1. C vacancy (V_C) near the SiO2/4H-SiC(1-100) interface, interface 1, 3.7 Å deep in SiC (4H polytype), site with Si coordination number 4: HSE06 (remark: one site in one model; this method missed its lab check; includes rebonding) ε_vert(-1 → -2) − E_VBM of 4H-SiC 3.56 eV, ionic relaxation energy in charge state -2 after a vertical transition from charge state -1 0.75 eV, ε_vert(-2 → -1) − E_VBM of 4H-SiC 2.21 eV, ionic relaxation energy in charge state -1 after a vertical transition from charge state -2 0.60 eV, configuration coordinate displacement ΔQ for the -1/-2 transition 5.3 amu^½ Å